Calculated properties

Formula  Symmetry  Functional  Result
Mg2GeS4  Pnma  DFT-HSE06  computed bandgap energy 3.48 eV
Pu6Tl2C  Fm-3m  DFT-r2SCAN  compression modulus 61 GPa
Cd2AsBr  I-42d  Boltzmann equation in r2SCAN+rVV10  ratio of coherence conductivity κc to total lattice thermal conductivity κL at room temperature (BTE with the r2SCAN functional) 18.00 %; κL anisotropy (max/min) at room temperature from the r²SCAN phonon BTE 1.05; worst-direction phonon thermal conductivity kph at room temperature (Boltzmann transport, r2SCAN) 0.68 W/(m·K); average phonon linewidth-to-frequency ratio at room temperature from the Boltzmann transport equation with r2SCAN 7.90 %; mean phonon thermal conductivity κph at room temperature calculated using r2SCAN with van der Waals corrections 0.70 W/(m·K)
BeAl2SiN4  I-42m  AMSET without the carriers' screening of phonons (r2SCAN's bands fitted to HSE06's, with spin-orbit coupling)  polar optical phonon (POP) fraction of intrinsic hole scattering at 900 K 87 %; thermoelectric power factor (PF) anisotropy ratio, best/worst axis, with hole doping optimized for the best axis (AMSET, T = 900 K) 1.0; peak thermoelectric power factor (PF) for holes along the most favorable axis calculated with AMSET at 900 K 18.8 μW/(cm K²); electrical conductivity σ computed with AMSET for 10¹⁹ cm⁻³ hole doping at 900 K 4 S/cm; hole mobility at p = 10¹⁹ cm⁻³ and 900 K (AMSET) 3 cm²/Vs